When CaLaNi [Cmcm] is calculated with r²SCAN, the ε2 at 0.5 eV excluding the intraband (Drude) term is 57, the ε2 at 0.75 eV excluding the intraband (Drude) term is 42, the ε2 at 1 eV excluding the intraband (Drude) term is 30, the ε2 at 1.25 eV excluding the intraband (Drude) term is 25, the ε2 at 1.5 eV excluding the intraband (Drude) term is 18 and the ε2 at 2 eV excluding the intraband (Drude) term is 13.

We ran r²SCAN on MgIr2Ge [Fm-3m] and found that its Fermi-level density of states g(EF) in the presence of SOC is 0.32 per eV per atom.